We ran DFT (r2SCAN) on KHoP₄O₁₂ (space group C2/c, monoclinic) and found that its maximum phonon frequency is 1359 cm^-1, its arithmetic mean of the phonon frequencies is 510 cm^-1, its Debye temperature from the mean phonon frequency is 978 K, its largest frequency gap in the phonon band structure is 98 cm^-1, its ZPE is 94.8 meV atom⁻¹ and its specific heat c_v at 298 K is 0.554 J/(g K).
We ran DFT (r2SCAN) on manganese ditelluride (space group Pnnm, orthorhombic) and found that its DOS at the Fermi level (SOC included) is 0.14 per eV per atom.
We ran hybrid DFT (HSE06) on lead zirconate (space group Pnma, orthorhombic) and found that its electronic contribution to the dielectric constant is 5.53, its RI is 2.35, its double refraction is 0.027, its optical reflectivity at photon energies below E_g is 0.163 and its α_el is 10.1 Å³ per formula unit. When PbZrO3 (Pbam) is measured, the electronic permittivity is 4.8 and the refractive index is 2.18 (at 589 nm, middle principal value).
We ran r2SCAN with spin–orbit coupling on electrons in the conduction band of YAgTe₂ (space group P4̄2₁m, tetragonal) (remark: The undoped crystal's own electrons and holes change the coefficient by 10 μV/K or more up to 10¹⁸ per cm³ at 900 K, and the second set's often at heavier doping and lower temperature too. Those values hang on the gap, and on giving electrons and holes the same relaxation time. r2SCAN usually makes a gap too narrow. HSE06 gives these bands a gap of 1.38 eV) and found that its Seebeck coefficient at 300 K and a carrier concentration of 1e+18 cm⁻³ is -452 μV K⁻¹, its Seebeck coefficient at 300 K and a carrier concentration of 1e+19 cm⁻³ is -262 μV K⁻¹, its Seebeck coefficient at 300 K and a carrier concentration of 1e+20 cm⁻³ is -129 μV K⁻¹ and its Seebeck coefficient at 300 K and a carrier concentration of 1e+21 cm⁻³ is -56 μV K⁻¹.